First-principles data

| Crystal | Symmetry | Functional | Transition-state energy for splitting H2O by a learned potential, which relaxed the structures [eV] | Adsorption energy of whole H2O by a learned potential, which relaxed the structures [eV] | Energy of H2O's fragments side by side by a learned potential, which relaxed the structures [eV] |
|---|---|---|---|---|---|
| Pt₉Au(311̄) surface | C2/m | PET-MAD | 0.49 | -0.40 | 0.32 |